Calculated properties

splitting of Ge(OH)3-OSiH3 (model cluster for the oxide of SiGe) at its Ge–O bond with HF2⁻ as the etchant in aqueous medium, with 1 more explicit water and 1 M etchant, adduct-forming associative path / ωB97M-V/C-PCM//B3LYP-D4 (remark: this method missed its lab check; with so few waters the barrier may be far off) / Gibbs energy barrier at 25 °C (largest rise from the reactants or any minimum reached first): 19.7 kJ/mol / log10 of the Eyring rate per bond in s⁻¹ (25 °C, 1 mol/L of etchant): 9.3
wet-etch step in which aqueous OH⁻ and N(CH3)4⁺ together break the Si-N bond of the SiCN model Si(CH3)(NH2)2-NHSiH3, extra explicit H2O: 3, etchant: 1 mol/L, preassociated, mechanism: associative / PBE0-D3(BJ)/SMD//B3LYP-D4 (remark: this method missed its lab check; ωB97M-V's Si-N barriers are far below those from measured etch rates) / Gibbs energy barrier at 25 °C (largest rise from the reactants or any minimum reached first): 71.5 kJ/mol / log10 of the Eyring rate per bond in s⁻¹ (25 °C, 1 mol/L of preassociated etchant): 0.3
In–O bond scission in InF2(H2O)-OIn(OH)2(H2O), a molecular model of In2O3, via acidic hydrolysis with H3O⁺ in water, reactants plus 3 explicit H2O, etchant conc. 1 M, hydrolysis route / LC-ωPBE-D3(BJ)/SMD//B3LYP-D4 (remark: this method missed its lab check; the metal has fewer neighbors than in many solids, so may react far more easily than its film; the metal may hold too few waters; ωB97M-V's barriers on metals are below measured ones; forms with a further bridge, which can be much lower, were left out) / Gibbs energy barrier at 25 °C (largest rise from the reactants or any minimum reached first): 46.4 kJ/mol / log10 of the Eyring rate per bond in s⁻¹ (25 °C, 1 mol/L of etchant): 4.7
oxidative attack of HO2⁻ on the Si–Si bond of the Si(SiH3)F2–SiH3 cluster model of Si in water, +1 explicit H2O, [etchant] = 1 M, multi-step oxidation mechanism / PBE0-D3(BJ)/SMD//B3LYP-D4 (remark: this method missed its lab check; with so few waters the barrier may be far off) / Gibbs energy barrier at 25 °C (largest rise from the reactants or any minimum reached first): 26.1 kJ/mol / log10 of the Eyring rate per bond in s⁻¹ (25 °C, 1 mol/L of etchant): 8.2
breaking of the silicon-oxygen (Si-O) bond of Si(C6H5)(OH)2-OSiH3, a cluster model of a low-k film or a silane monolayer, by H3PO4 in water, 3 additional explicit water molecules, 1 M etchant, associative pathway, not the lowest path found / PBE0-D3(BJ)/SMD//B3LYP-D4 (remark: this method missed its lab check) / Gibbs energy barrier at 25 °C (largest rise from the reactants or any minimum reached first): 77.4 kJ/mol
HCl-mediated splitting of the Ti–O bond in the Ti(OSiH3)2(OH)-OSiH3 cluster model of titanium silicate in aqueous media, 3 extra explicit H2O, [preassociated etchant] = 1 M, via initial coordination of the entering group to the metal / PBE0-D3(BJ)/SMD//B3LYP-D4 (remark: this method missed its lab check; the metal has fewer neighbors than in many solids, so may react far more easily than its film; the metal may hold too few waters; ωB97M-V's barriers on metals are below measured ones; forms with a further bridge, which can be much lower, were left out) / Gibbs energy barrier at 25 °C (largest rise from the reactants or any minimum reached first, even off the path): 48.6 kJ/mol / log10 of the Eyring rate per bond in s⁻¹ (25 °C, 1 mol/L of preassociated etchant): 4.3
H3PO4-induced splitting of Ti(OH)3-OTi(OH)3 (TiO2 model cluster) at its Ti–O bond under aqueous conditions, 2 additional explicit water molecules, 1 M etchant, pathway in which the metal first binds the incoming group / r²SCAN-D4/SMD//B3LYP-D4 (remark: this method missed its lab check; B3LYP-D4 and ωB97M-V disagree, so the saddle may be misplaced; the metal has fewer neighbors than in many solids, so may react far more easily than its film; the metal may hold too few waters; ωB97M-V's barriers on metals are below measured ones; forms with a further bridge, which can be much lower, were left out) / Gibbs energy barrier at 25 °C (largest rise from the reactants or any minimum reached first, even off the path): 56.2 kJ/mol / log10 of the Eyring rate per bond in s⁻¹ (25 °C, 1 mol/L of etchant): 2.9
Si–Ge bond oxidation by peracetic acid in water (SiH(GeH3)(SiH3)–GeH3 cluster model of SiGe), pathway other than the lowest located, oxidation via two or more elementary steps, 3 additional waters treated explicitly, 1 molar etchant / ωB97M-V/SMD//B3LYP-D4 (remark: this method missed its lab check; rough, as a constrained structure stands in for a saddle; ωB97M-V's barriers for Ge and SiGe are far above those from measured etch rates) / Gibbs energy barrier at 25 °C (largest rise from the reactants or any minimum reached first): 122.6 kJ/mol
H2O2 oxidation of the Si-H bond in Si(NH2)3-H, a cluster model of hydrogen-rich nitride or polysilazane, in water, pathway other than the lowest located, oxidation via two or more elementary steps, 3 additional waters treated explicitly, 1 molar etchant / DLPNO-CCSD(T)/CBS//B3LYP-D4 plus ωB97M-V/SMD solvation (remark: this method missed its lab check; the vibrations don't confirm a saddle) / Gibbs energy barrier at 25 °C (largest rise from the reactants or any minimum reached first): 80.3 kJ/mol
the aqueous cleavage of the Ge-O bond of GeH(SiH3)2-OH (a cluster model of SiGe) by H2O2 (keeping its O-O bond), 3 further explicit waters, etchant at 1 mol/L, an alternative to the lowest path found, associative path / PBE0-D3(BJ)/SMD//B3LYP-D4 (remark: this method missed its lab check) / Gibbs energy barrier at 25 °C (largest rise from the reactants or any minimum reached first): 90.0 kJ/mol
cleavage by HF jointly with H3O⁺ in water of the Si-O bond linking Si(OH)3 and OSi(CH3)3 in a cluster model of a silylated oxide or low-k film, extra explicit H2O: 3, etchant: 1 mol/L, preassociated, mechanism: associative / ωB97M-V/C-PCM//B3LYP-D4 (remark: this method missed its lab check) / Gibbs energy barrier at 25 °C (largest rise from the reactants or any minimum reached first): 75.5 kJ/mol / log10 of the Eyring rate per bond in s⁻¹ (25 °C, 1 mol/L of preassociated etchant): -0.4
Si–H bond of SiH2(CH3)–H, a cluster model of hydrogen-rich SiC or SiCO, cleaved by HF2⁻ in water, associative pathway, 3 additional explicit waters, etchant concentration 1 mol/L / LC-ωPBE-D3(BJ)/SMD//B3LYP-D4 (remark: this method missed its lab check) / Gibbs energy barrier at 25 °C (largest rise from the reactants or any minimum reached first): 84.1 kJ/mol / log10 of the Eyring rate per bond in s⁻¹ (25 °C, 1 mol/L of etchant): -1.9